DFT results

At the DFT-PBEsol level, KYSSe (space group R3m) shows a hole mass (harmonic mean over directions) of 0.482 m_e, a shear modulus (Hill average) of 27.44 GPa, a Young's modulus (Hill average) of 67.90 GPa, an elastic constant C11 of 87.80 GPa and an elastic constant C12 of 23.67 GPa.
At the DFT-HSE06 level, In2Ni3Ge (space group P6/mmm, #191) (-2.4% biaxial strain parallel to (11-20)) shows a lowest optical phonon at the zone centre (negative if imaginary) of -38.22 cm⁻¹.
At the DFT-r2SCAN level, BiInY6O2 (space group Fm-3m, #225) shows a density of states within about 0.2 eV of the Fermi level of 0.890 states/eV per atom.
At the DFT-r2SCAN level, Cd3Au2 (space group R-3m, #166) shows a density of states within about 0.2 eV of the Fermi level of 0.297 states/eV per atom.
At the DFT-HSE06 level, AlY2Mg (space group Immm, #71) shows a theoretical band gap of 0.00 eV.
At the WC level, InCu2Sb2 (space group P-3m1, #164) (fixed Zn2InSb2 cell) shows a density of states within about 0.2 eV of the Fermi level of 0.480 states/eV per atom.
At the DFT-PBEsol level, AlGaNiZn (space group P4mm, #99) shows a volume of 13.4 Å³ per atom.
According to DFT-HSE06, TiNbSb (space group P4/nmm, #129) has a density of states within about 0.2 eV of the Fermi level of 0.541 states/eV per atom.
According to r2SCAN+D3(BJ), trifluorosilane (SiHF3) (space group Cmc2_1, #36) (1.5 GPa) has a volume of 12.2 Å³ per atom.
At the DFT-HSE06 level, Na2GeBrCl3 (space group Amm2, #38) shows a theoretical band gap of 3.89 eV.
According to PET-OMAD-S (machine-learned potential), alpha-tungsten(VI) oxide (space group P4/nmm, #129) (-3.6% (100) biaxial strain, out-of-plane dimension fixed) has a highest zone-centre vibration of the computed cell of 1129 cm⁻¹, an energy relative to the unstrained cell of 48.55 meV/atom and a mean in-plane stress, positive in tension of -17.47 GPa.
At the PET-OMAD-S (machine-learned potential) level, Hf2Sn (space group I4/mmm) shows a volume of 21.3 Å³ per atom.